Simulation summary

Formula  Space group  System  Theory  Remark  Result
ordered In0.5Ga0.5S  R3m  -  LDA  -  mean electron mass 0.15 electron masses
GeSi2  Imma  2 GPa  N12-SX  -  computed smallest direct gap 1.671 eV
ordered AuAlSe0.5S1.5  P1  -  HSE06  -  mean distance from Se to its 4 nearest neighbours 2.511 Å
SnY2Se  R-3m  -  PBEsol  -  density 5.994 g/cm³; mean distance to the nearest neighbour 2.942 Å; lattice constant a 4.152 Å; lattice constant c 20.90 Å; mean distance from the Y site to its 6 nearest neighbours 2.964 Å
AuLiPd6Pt4  I4/mmm  -  PBEsol+SOC  -  density of states within about 0.4 eV of the Fermi level 1.188 states/eV per atom
AgSbS2  Pnma  -  r2SCAN  without LO-TO splitting  top optical phonon 335 cm⁻¹
GdCsO2  P6_3/mmc  -  RS-DDH  -  net moment 1.75 μB per atom
Zn2LiRu  Fm-3m  -  PET-MAD-S 1.6 (machine-learned potential)  -  energy of formation -0.14 eV per atom